Simulation summary

B2GP-PLYP-D3(BJ)//ωB97X-D3(BJ) predicts that dissociative electron attachment to gas-phase SiH₂ClBr yielding SiH₂Cl⁻ + Br (remark: not checked against measurements) has a thermochemical threshold Eth(0 K) of 2.19 eV.
r²SCAN-D4//ωB97X-D3(BJ) gives the gas-phase dissociative ionization e⁻ + AlH3(thf) → AlH2(thf) + H⁺ + 2 e⁻ (thf: tetrahydrofuran) (remark: not checked against measurements) a thermochemical threshold Eth(0 K) of 17.12 eV.
ωB97M-V//ωB97X-D3(BJ) predicts that the Cl⁻ + ZnCl(NH₃)⁺ ion-pair channel of gas-phase ZnCl₂(NH₃) under electron impact (remark: not checked against measurements) has a thermochemical threshold Eth(0 K) of 7.16 eV.
CCSD(T)//ωB97X-D3(BJ) gives the gas-phase dissociative ionization e⁻ + Hmmp → mmp⁺ (rearranged) + H + 2 e⁻ (parent molecule: 1-methoxy-2-methyl-2-propanol, mmp: 1-methoxy-2-methyl-2-propoxyl radical) a thermochemical threshold Eth(0 K) of 10.12 eV.
B2GP-PLYP-D3(BJ)//ωB97X-D3(BJ) predicts that the gas-phase ion-pair formation e⁻ + CH2FCHF → C2H3F⁺ + F⁻ + e⁻ (parent molecule: 1,2-difluoroethyl radical) (remark: not checked against measurements) has a thermochemical threshold Eth(0 K) of 8.72 eV.
B2GP-PLYP-D3(BJ)//ωB97X-D3(BJ) predicts that the H⁻ + LaCl₂⁺ ion-pair channel of gas-phase LaHCl₂ under electron impact (remark: not checked against measurements) has a thermochemical threshold Eth(0 K) of 8.18 eV.
PBE0-D3(BJ)//ωB97X-D3(BJ) predicts that the gas-phase dissociative electron attachment e⁻ + PCl2(OEt) → PCl2⁻ + OEt (remark: not checked against measurements; a structure keeps a stray imaginary mode) has a thermochemical threshold Eth(0 K) of 2.03 eV.
PBE0-D3(BJ)//ωB97X-D3(BJ) predicts that the gas-phase reaction e + ClOF → ClF + O⁺ + 2e (remark: not checked against measurements) has a thermochemical threshold Eth(0 K) of 15.62 eV.